DFT results

1. InAs, arsenic-site antimony (Sb_As), neutral charge state, defect density 1×10²⁰ cm⁻³: r2SCAN + T-matrix and Boltzmann transport (remark: this method missed its lab check; the host's gap nearly or wholly closes in this functional) mean phonon-defect scattering rate from the mass change alone (0.5 THz) 0.011 ns⁻¹, mean phonon-defect scattering rate from the mass change alone (1 THz) 0.34 ns⁻¹, mean phonon-defect scattering rate from the mass change alone (1.5 THz) 4.9 ns⁻¹, mean phonon-defect scattering rate from the mass change alone (2 THz) 2.2 ns⁻¹
2. 4H-SiC, silicon-site scandium (Sc_Si), 1×10²⁰ cm⁻³ defects of charge -1 on quasi-cubic Si sites of the 4H lattice, ignoring scattering by free carriers: r2SCAN + T-matrix and Boltzmann transport (remark: this method missed its lab check on dopants that give free carriers) mean phonon-defect scattering rate from the mass change alone (2 THz) 0.027 ns⁻¹, mean phonon-defect scattering rate from the mass change alone (3 THz) 0.15 ns⁻¹, mean phonon-defect scattering rate from the mass change alone (4 THz) 0.56 ns⁻¹, mean phonon-defect scattering rate from the mass change alone (6 THz) 4.9 ns⁻¹, mean phonon-defect scattering rate from the mass change alone (8 THz) 40 ns⁻¹, mean phonon-defect scattering rate from the mass change alone (12 THz) 29 ns⁻¹
3. sapphire (Al2O3), aluminum-site silver (Ag_Al), off-centre Ag configuration, q = -2, n_def = 1 × 10^20 cm^-3, phonon–electron scattering omitted: PBEsol (partly with r2SCAN force constants) + T-matrix and Boltzmann transport (remark: the same calculation in r2SCAN missed its lab check on dopants that give free carriers) mean phonon-defect scattering rate from the mass change alone (2 THz) 0.97 ns⁻¹, mean phonon-defect scattering rate from the mass change alone (3 THz) 8.4 ns⁻¹, mean phonon-defect scattering rate from the mass change alone (4 THz) 71 ns⁻¹, mean phonon-defect scattering rate from the mass change alone (6 THz) 140 ns⁻¹, mean phonon-defect scattering rate from the mass change alone (8 THz) 73 ns⁻¹, mean phonon-defect scattering rate from the mass change alone (12 THz) 38 ns⁻¹
4. cubic BAs [F-43m], Si on As's site, charge -1, no free-carrier scattering, 1e20 defects/cm³: PBEsol (partly with r2SCAN force constants) + T-matrix and Boltzmann transport (remark: the same calculation in r2SCAN missed its lab check on dopants that give free carriers) mean phonon-defect scattering rate from the mass change alone (1.5 THz) 0.092 ns⁻¹, mean phonon-defect scattering rate from the mass change alone (2 THz) 0.29 ns⁻¹, mean phonon-defect scattering rate from the mass change alone (3 THz) 1.5 ns⁻¹, mean phonon-defect scattering rate from the mass change alone (4 THz) 6.4 ns⁻¹, mean phonon-defect scattering rate from the mass change alone (6 THz) 42 ns⁻¹, mean phonon-defect scattering rate from the mass change alone (8 THz) 47 ns⁻¹
5. zincblende BN, boron-site chromium (Cr_B), charge state +1, 2 unpaired electrons, free-carrier scattering neglected, defect concentration 1 × 10²⁰ cm⁻³: r2SCAN + T-matrix and Boltzmann transport (remark: this method missed its lab check on dopants that give free carriers; leaves out scattering by the defect's spin or reorientation) mean phonon-defect scattering rate from the mass change alone (3 THz) 0.28 ns⁻¹, mean phonon-defect scattering rate from the mass change alone (4 THz) 1.0 ns⁻¹, mean phonon-defect scattering rate from the mass change alone (6 THz) 9.1 ns⁻¹, mean phonon-defect scattering rate from the mass change alone (8 THz) 78 ns⁻¹, mean phonon-defect scattering rate from the mass change alone (12 THz) 180 ns⁻¹, mean phonon-defect scattering rate from the mass change alone (16 THz) 71 ns⁻¹
6. β-Ga2O3 [C2/m], gallium-site arsenic (As_Ga), Ga_oct site, charge state +2, n_def = 1 × 10²⁰ cm⁻³, scattering by free carriers not included: HSE06 (partly with r2SCAN force constants) + T-matrix and Boltzmann transport (remark: the same calculation in r2SCAN missed its lab check on dopants that give free carriers) mean phonon-defect scattering rate from the mass change alone (1.5 THz) 0.0025 ns⁻¹, mean phonon-defect scattering rate from the mass change alone (2 THz) 0.0096 ns⁻¹, mean phonon-defect scattering rate from the mass change alone (3 THz) 0.059 ns⁻¹, mean phonon-defect scattering rate from the mass change alone (4 THz) 0.54 ns⁻¹, mean phonon-defect scattering rate from the mass change alone (6 THz) 0.50 ns⁻¹
7. GaP, gallium-site molybdenum (Mo_Ga), charge state +1, 2 unpaired electrons, free-carrier scattering neglected, defect concentration 1 × 10²⁰ cm⁻³: PBEsol (partly with r2SCAN force constants) + T-matrix and Boltzmann transport (remark: the same calculation in r2SCAN missed its lab check on dopants that give free carriers; leaves out scattering by the defect's spin or reorientation; from a small supercell, whose images affect the defect strongly) mean phonon-defect scattering rate from the mass change alone (0.5 THz) 0.0016 ns⁻¹, mean phonon-defect scattering rate from the mass change alone (1 THz) 0.032 ns⁻¹, mean phonon-defect scattering rate from the mass change alone (1.5 THz) 0.24 ns⁻¹, mean phonon-defect scattering rate from the mass change alone (2 THz) 1.8 ns⁻¹, mean phonon-defect scattering rate from the mass change alone (3 THz) 11 ns⁻¹
8. ZnO, zinc-site indium (In_Zn), q = +1, n_def = 1 × 10²⁰ cm⁻³, no scattering by free carriers: r2SCAN + T-matrix and Boltzmann transport (remark: this method missed its lab check on dopants that give free carriers) mean phonon-defect scattering rate from the mass change alone (1.5 THz) 0.78 ns⁻¹, mean phonon-defect scattering rate from the mass change alone (2 THz) 4.0 ns⁻¹, mean phonon-defect scattering rate from the mass change alone (3 THz) 21 ns⁻¹, mean phonon-defect scattering rate from the mass change alone (4 THz) 15 ns⁻¹
9. AlN, aluminum-site platinum (Pt_Al), off-centre Pt configuration, q = -3, n_def = 1 × 10^20 cm^-3, phonon–electron scattering omitted: HSE06 (partly with r2SCAN force constants) + T-matrix and Boltzmann transport (remark: the same calculation in r2SCAN missed its lab check on dopants that give free carriers) mean phonon-defect scattering rate from the mass change alone (2 THz) 9.0 ns⁻¹, mean phonon-defect scattering rate from the mass change alone (3 THz) 190 ns⁻¹, mean phonon-defect scattering rate from the mass change alone (4 THz) 500 ns⁻¹, mean phonon-defect scattering rate from the mass change alone (6 THz) 83 ns⁻¹, mean phonon-defect scattering rate from the mass change alone (8 THz) 57 ns⁻¹, mean phonon-defect scattering rate from the mass change alone (12 THz) 76 ns⁻¹
10. zincblende AlP [F-43m], phosphorus-site tin (Sn_P), q = -1, n_def = 1 × 10²⁰ cm⁻³, no scattering by free carriers: r2SCAN + T-matrix and Boltzmann transport (remark: this method missed its lab check on dopants that give free carriers) mean phonon-defect scattering rate from the mass change alone (1 THz) 0.42 ns⁻¹, mean phonon-defect scattering rate from the mass change alone (1.5 THz) 3.0 ns⁻¹, mean phonon-defect scattering rate from the mass change alone (2 THz) 17 ns⁻¹, mean phonon-defect scattering rate from the mass change alone (3 THz) 220 ns⁻¹, mean phonon-defect scattering rate from the mass change alone (4 THz) 76 ns⁻¹, mean phonon-defect scattering rate from the mass change alone (6 THz) 51 ns⁻¹
11. zinc-blende GaAs [F-43m], La on Ga's site, neutral, La relaxed off the site, 1e20 defects/cm³: r2SCAN + T-matrix and Boltzmann transport (remark: this method missed its lab check; rough, as an atom is too loosely held to be harmonic) mean phonon-defect scattering rate from the mass change alone (0.5 THz) 0.011 ns⁻¹, mean phonon-defect scattering rate from the mass change alone (1 THz) 0.27 ns⁻¹, mean phonon-defect scattering rate from the mass change alone (1.5 THz) 3.4 ns⁻¹, mean phonon-defect scattering rate from the mass change alone (2 THz) 31 ns⁻¹, mean phonon-defect scattering rate from the mass change alone (3 THz) 15 ns⁻¹, mean phonon-defect scattering rate from the mass change alone (4 THz) 3.9 ns⁻¹
12. zincblende GeSi, germanium-site bismuth (Bi_Ge), ordered host, 1×10²⁰ defects per cm³ in charge state +1, excluding free-carrier scattering: HSE06 (partly with r2SCAN force constants) + T-matrix and Boltzmann transport (remark: the same calculation in r2SCAN missed its lab check on dopants that give free carriers; the real, disordered material conducts heat much less well) mean phonon-defect scattering rate from the mass change alone (0.5 THz) 0.036 ns⁻¹, mean phonon-defect scattering rate from the mass change alone (1 THz) 0.77 ns⁻¹, mean phonon-defect scattering rate from the mass change alone (1.5 THz) 7.8 ns⁻¹, mean phonon-defect scattering rate from the mass change alone (2 THz) 110 ns⁻¹, mean phonon-defect scattering rate from the mass change alone (3 THz) 56 ns⁻¹, mean phonon-defect scattering rate from the mass change alone (4 THz) 39 ns⁻¹
13. Ge, substitutional beryllium impurity (Be_Ge), q = -2, n_def = 1 × 10²⁰ cm⁻³, no scattering by free carriers: r2SCAN + T-matrix and Boltzmann transport (remark: this method missed its lab check on dopants that give free carriers) mean phonon-defect scattering rate from the mass change alone (0.5 THz) 0.0081 ns⁻¹, mean phonon-defect scattering rate from the mass change alone (1 THz) 0.13 ns⁻¹, mean phonon-defect scattering rate from the mass change alone (1.5 THz) 0.74 ns⁻¹, mean phonon-defect scattering rate from the mass change alone (2 THz) 4.2 ns⁻¹, mean phonon-defect scattering rate from the mass change alone (3 THz) 28 ns⁻¹, mean phonon-defect scattering rate from the mass change alone (4 THz) 42 ns⁻¹
14. Si, substitutional bromine impurity (Br_Si), q = +1, n_def = 1 × 10²⁰ cm⁻³, no scattering by free carriers: HSE06 (partly with r2SCAN force constants) + T-matrix and Boltzmann transport (remark: the same calculation in r2SCAN missed its lab check on dopants that give free carriers; rough, as its electronic state depends on the k-points) mean phonon-defect scattering rate from the mass change alone (1 THz) 0.097 ns⁻¹, mean phonon-defect scattering rate from the mass change alone (1.5 THz) 0.60 ns⁻¹, mean phonon-defect scattering rate from the mass change alone (2 THz) 2.6 ns⁻¹, mean phonon-defect scattering rate from the mass change alone (3 THz) 61 ns⁻¹, mean phonon-defect scattering rate from the mass change alone (4 THz) 88 ns⁻¹, mean phonon-defect scattering rate from the mass change alone (6 THz) 43 ns⁻¹
15. β-Si3N4, silicon-site tin (Sn_Si), q = -2, Sn relaxed off-site to a vacancy–interstitial-like geometry, no electron–phonon scattering, defect density 1e20 cm⁻³: HSE06 (partly with r2SCAN force constants) + T-matrix and Boltzmann transport (remark: the same calculation in r2SCAN missed its lab check on dopants that give free carriers; this method makes the pure crystal's conductivity far too high) mean phonon-defect scattering rate from the mass change alone (2 THz) 1.8 ns⁻¹, mean phonon-defect scattering rate from the mass change alone (3 THz) 17 ns⁻¹, mean phonon-defect scattering rate from the mass change alone (4 THz) 68 ns⁻¹, mean phonon-defect scattering rate from the mass change alone (6 THz) 190 ns⁻¹, mean phonon-defect scattering rate from the mass change alone (8 THz) 90 ns⁻¹, mean phonon-defect scattering rate from the mass change alone (12 THz) 66 ns⁻¹
16. MgO, magnesium-site gallium (Ga_Mg), q = +1, n_def = 1 × 10²⁰ cm⁻³, no scattering by free carriers: r2SCAN + T-matrix and Boltzmann transport (remark: this method missed its lab check on dopants that give free carriers) mean phonon-defect scattering rate from the mass change alone (2 THz) 0.39 ns⁻¹, mean phonon-defect scattering rate from the mass change alone (3 THz) 3.0 ns⁻¹, mean phonon-defect scattering rate from the mass change alone (4 THz) 19 ns⁻¹, mean phonon-defect scattering rate from the mass change alone (6 THz) 170 ns⁻¹, mean phonon-defect scattering rate from the mass change alone (8 THz) 36 ns⁻¹, mean phonon-defect scattering rate from the mass change alone (12 THz) 19 ns⁻¹
17. ZnInGaO4 [R3m], gallium-site titanium (Ti_Ga), ordered host, 1×10²⁰ defects per cm³ in charge state +1, excluding free-carrier scattering: HSE06 (partly with r2SCAN force constants) + T-matrix and Boltzmann transport (remark: the same calculation in r2SCAN missed its lab check on dopants that give free carriers; the real, disordered material conducts heat much less well) mean phonon-defect scattering rate from the mass change alone (0.5 THz) 0.00052 ns⁻¹, mean phonon-defect scattering rate from the mass change alone (1 THz) 0.0080 ns⁻¹, mean phonon-defect scattering rate from the mass change alone (1.5 THz) 0.041 ns⁻¹, mean phonon-defect scattering rate from the mass change alone (2 THz) 0.12 ns⁻¹, mean phonon-defect scattering rate from the mass change alone (3 THz) 0.19 ns⁻¹, mean phonon-defect scattering rate from the mass change alone (4 THz) 1.1 ns⁻¹
18. zinc-blende InP [F-43m], Sb on P's site, neutral, 1e20 defects/cm³: PBEsol (partly with r2SCAN force constants) + T-matrix and Boltzmann transport (remark: the same calculation in r2SCAN missed its lab check) mean phonon-defect scattering rate from the mass change alone (0.5 THz) 0.040 ns⁻¹, mean phonon-defect scattering rate from the mass change alone (1 THz) 1.2 ns⁻¹, mean phonon-defect scattering rate from the mass change alone (1.5 THz) 20 ns⁻¹, mean phonon-defect scattering rate from the mass change alone (2 THz) 11 ns⁻¹, mean phonon-defect scattering rate from the mass change alone (3 THz) 2.0 ns⁻¹
19. cubic diamond (C), substitutional nitrogen impurity (N_C), neutral charge state, 1 unpaired electron, defect concentration 1 × 10²⁰ cm⁻³: PBEsol (partly with r2SCAN force constants) + T-matrix and Boltzmann transport (remark: the same calculation in r2SCAN missed its lab check; leaves out scattering by the defect's spin or reorientation; from a small supercell, whose images affect the defect strongly) mean phonon-defect scattering rate from the mass change alone (4 THz) 0.0013 ns⁻¹, mean phonon-defect scattering rate from the mass change alone (6 THz) 0.0067 ns⁻¹, mean phonon-defect scattering rate from the mass change alone (8 THz) 0.023 ns⁻¹, mean phonon-defect scattering rate from the mass change alone (12 THz) 0.16 ns⁻¹, mean phonon-defect scattering rate from the mass change alone (16 THz) 0.94 ns⁻¹, mean phonon-defect scattering rate from the mass change alone (24 THz) 2.6 ns⁻¹
20. rutile GeO2, germanium-site antimony (Sb_Ge), q = +1, n_def = 1 × 10²⁰ cm⁻³, no scattering by free carriers: r2SCAN + T-matrix and Boltzmann transport (remark: this method missed its lab check on dopants that give free carriers) mean phonon-defect scattering rate from the mass change alone (1.5 THz) 0.079 ns⁻¹, mean phonon-defect scattering rate from the mass change alone (2 THz) 0.28 ns⁻¹, mean phonon-defect scattering rate from the mass change alone (3 THz) 2.2 ns⁻¹, mean phonon-defect scattering rate from the mass change alone (4 THz) 18 ns⁻¹, mean phonon-defect scattering rate from the mass change alone (6 THz) 28 ns⁻¹, mean phonon-defect scattering rate from the mass change alone (8 THz) 17 ns⁻¹
21. AlAs, arsenic-site nitrogen (N_As), neutral charge state, defect density 1×10²⁰ cm⁻³: HSE06 (partly with r2SCAN force constants) + T-matrix and Boltzmann transport (remark: the same calculation in r2SCAN missed its lab check) mean phonon-defect scattering rate from the mass change alone (0.5 THz) 0.010 ns⁻¹, mean phonon-defect scattering rate from the mass change alone (1 THz) 0.16 ns⁻¹, mean phonon-defect scattering rate from the mass change alone (1.5 THz) 0.85 ns⁻¹, mean phonon-defect scattering rate from the mass change alone (2 THz) 2.9 ns⁻¹, mean phonon-defect scattering rate from the mass change alone (3 THz) 20 ns⁻¹, mean phonon-defect scattering rate from the mass change alone (4 THz) 61 ns⁻¹
22. AlSb [F-43m], Zn on Al's site, charge -1, no free-carrier scattering, 1e20 defects/cm³: r2SCAN + T-matrix and Boltzmann transport (remark: this method missed its lab check on dopants that give free carriers) mean phonon-defect scattering rate from the mass change alone (0.5 THz) 0.0070 ns⁻¹, mean phonon-defect scattering rate from the mass change alone (1 THz) 0.16 ns⁻¹, mean phonon-defect scattering rate from the mass change alone (1.5 THz) 2.2 ns⁻¹, mean phonon-defect scattering rate from the mass change alone (2 THz) 8.7 ns⁻¹, mean phonon-defect scattering rate from the mass change alone (3 THz) 5.4 ns⁻¹
23. rutile SnO2, tin-site hafnium (Hf_Sn), neutral charge state, defect density 1×10²⁰ cm⁻³: PBEsol (partly with r2SCAN force constants) + T-matrix and Boltzmann transport (remark: the same calculation in r2SCAN missed its lab check) mean phonon-defect scattering rate from the mass change alone (1.5 THz) 0.32 ns⁻¹, mean phonon-defect scattering rate from the mass change alone (2 THz) 1.6 ns⁻¹, mean phonon-defect scattering rate from the mass change alone (3 THz) 20 ns⁻¹, mean phonon-defect scattering rate from the mass change alone (4 THz) 12 ns⁻¹, mean phonon-defect scattering rate from the mass change alone (6 THz) 7.7 ns⁻¹, mean phonon-defect scattering rate from the mass change alone (8 THz) 14 ns⁻¹